ordered Zr0.6Ti0.4S2 (C2/m) / HSE06+D3(BJ) / computed band gap Eg: 1.19 eV
Al4Cu2Ti3(010) (C2/m), 4.2 Å thick / HSE / computed band gap Eg: 0.00 eV
Ge2Ir(110) (Fm-3m), 8.4 Å thick / GGA-PBEsol / computed band gap Eg: 0.00 eV
Pd2TeSe6 (P-31m), (11-20) surface, 10.1 Å film / HSE / computed band gap Eg: 0.62 eV